crystal; symmetry; functional; result
Ba3Sr5Ti8O24; P4/mmm; TPSS; calculated E_g 1.89 eV
La2Ti2HfZrPt4; C222; r²SCAN+SOC; N(E) within ~0.2 eV of E_F 0.762 states/eV per atom